Calculated properties

Q: What does DFT (PBE) give for tetragonal Pt12ZnAl3 (P4/mmm, tetragonal)?
A: The ΔH_f is -0.6 eV atom⁻¹.